{"compound": "Zr12AlSi5C6", "space_group": "P-62m", "system": "on the lattice of Nb12AlSi5C6", "method": "OFR2", "DOS within ~0.4 eV of EF [states/eV per atom]": 0.331}
{"compound": "Zr2Pt2GaAl", "space_group": "P-6m2, no. 187", "system": "shear strain of +6.75% between the [1-100] and [0001] directions", "method": "HSE06", "calculated VBM–CBM gap [eV]": 0.00}